DFT results

At the HSE level, MnSnIn4S8 in R3m (remark: not the ground state; doubtful: the result may owe much to the strain of another method's geometry) shows a density of states within about 0.4 eV of the Fermi energy of 0.140 states/eV per atom, a spin polarisation near the Fermi level of -3.59 % and a largest local spin magnetic moment μ_spin of 3.932 μ_B.
According to r2SCAN+D3(BJ)-ATM+SOC, CuAl2-type AgIn2 (remark: doubtful) has a density of states within about 0.4 eV of the Fermi energy of 0.345 states/eV per atom.
At the r²SCAN level, titanium tungsten cobalt silicide (TiWCo2Si4) in P2/m shows a density of states within about 0.4 eV of the Fermi energy of 0.506 states/eV per atom, a spin polarisation near the Fermi level of -4.19 % and a largest local spin magnetic moment μ_spin of 0.569 μ_B.
At the LDA level, Ru4IrNi2 intermetallic in P3m1 shows a density of states within about 0.4 eV of the Fermi energy of 1.160 states/eV per atom.
According to mBEEF, Zr5Sb3As in P63/mcm has a density of states within about 0.4 eV of the Fermi energy of 0.518 states/eV per atom.
At the BEEF-vdW level, Ag2GeSbS4 in Pmn21 shows a density of states within about 0.4 eV of the Fermi energy of 0.128 states/eV per atom.
At the HSE12s level, rock-salt TiN in Fm-3m shows a density of states within about 0.4 eV of the Fermi energy of 0.323 states/eV per atom.
At the HSE level, Sc2Zr3N4 in P-3m1 shows a density of states within about 0.4 eV of the Fermi energy of 0.247 states/eV per atom.